Simulation summary

## Ti4VGa5 (P4/mmm)
PBEsol results
lowest optical-branch frequency at the BZ center (negative for an imaginary mode): 68.34 1/cm

## RbCaF3 (rubidium calcium fluoride) (P4/mbm)
r2SCAN results
theoretical minimum direct band gap: 7.575 eV
observed: RbCaF3 (Pm-3m): band gap 10.9 eV

## Ba2Rh3PdSb4 (P-4m2), neutral Sb vacancy (V_Sb) (site 3 of 3), 30-atom supercell
PBEsol results
N(E) within ~0.4 eV of EF: 0.582 states/eV per atom

## beta-diniobium carbide (P-31m), substitutional Si impurity at the Nb site (Si_Nb), site fraction 1/18
vdW-DF3-opt2 results
remark: doubtful: it includes the strain energy of another functional's geometry
energy of substitution: 2.59 eV

## AgSnBi (I4mm), (100) surface, 5.0 Å film
HSE06 results
theoretical band gap Eg: 0.00 eV

## RuPd2Ni3GeSi2 (Amm2)
r2SCAN results
theoretical band gap Eg: 0.00 eV

## Sc2SeSTe (Cm)
LDA results
remark: doubtful: the gap is so narrow that the bands may be inverted
effective mass of electrons: 0.49 m₀

## Sc2FeSi2 (C2/m), Pb substituting for Si (3-fold site), 1 in 12
HSE12 results
N(E) within ~0.4 eV of EF: 0.299 states/eV per atom